triclinic Mg2O7SrTi2 (P1, #1) by HSE06 hybrid DFT -> total energy with respect to the Imm2-ordered phase 33.55 meV atom⁻¹
tetragonal AlCo2Cu (P4/mmm, #123), on the lattice of Ru2CuAl by DFT-LDA -> total magnetic moment per atom 0.33 Bohr magnetons per atom
MnCo4Te6 (R-3), -2% biaxial strain in the (0001) plane by r2SCAN meta-GGA (remark: not the ground state; doubtful) -> volume per atom 20.3 Å³ per atom
orthorhombic Al3MgRh4 (Cmmm, #65), +1.5% biaxial strain in the (001) plane, other dimensions held by PET-OMAD-S (machine-learned potential) -> energy relative to the unstrained structure 7.282 meV atom⁻¹, mean biaxial stress (tension positive) 5.609 GPa
tetragonal CdMg2Ti (P4/mmm, #123) by HSE06 hybrid DFT -> volume per atom 19.7 Å³ per atom
Pd5Si2 (C2/c), at 8 GPa by r2SCAN meta-GGA -> lattice parameter a 12.67 Å, unit cell dimension b 5.837 Å, c-axis length 5.384 Å, density ρ 9.886 g/cm3, average nearest-neighbor distance 2.344 Å, shortest Si–neighbor distance in the first coordination shell 2.335 Å
triclinic C8H16N2O8S2 (P-1, #2) by r2SCAN meta-GGA -> calculated VBM–CBM gap 3.66 eV
monoclinic As2NNi2Sr2 (C2/m, #12), +2% uniaxial strain along [001] by r2SCAN meta-GGA -> density of states within about 0.2 eV of the Fermi energy 0.589 states/eV per atom, energy relative to the unstrained structure 2.546 meV atom⁻¹, axial stress under uniaxial loading (tensile positive) 2.069 GPa
cubic Eu2Pt (Fm-3m, #225) by PBEsol+SOC -> density of states within about 0.2 eV of the Fermi energy 3.298 states/eV per atom, highest spin moment of any atom 6.532 μ_B, maximum on-site orbital magnetic moment (absolute value) 0.389 μ_B
tetragonal Ag2CoSiTe4 (I-42m, #121), +2.4% biaxial strain in the (001) plane by GGA-PBEsol -> density of states within about 0.2 eV of the Fermi energy 0.711 states/eV per atom, spin polarisation near the Fermi level -25.45 %, highest spin moment of any atom 1.466 μ_B, energy relative to the unstrained structure 4.003 meV atom⁻¹, mean biaxial stress (tension positive) 0.959 GPa
monoclinic CdO4SnZn2 (P2/m, #10) by r2SCAN meta-GGA -> strong-absorption edge at α = 10 × 10⁴ cm⁻¹ 1.742 eV, optical reflectance for 589 nm light 27.01 %, refractive index n (λ = 589 nm) 2.937, imaginary part of the refractive index at 589 nm 0.771, refractive index n (λ = 193 nm) 1.782, imaginary part of the refractive index at 193 nm 1.065
tetragonal AlMg2NaSe4 (I-42m, #121) by HSE06 hybrid DFT -> electron band mass 0.22 m_0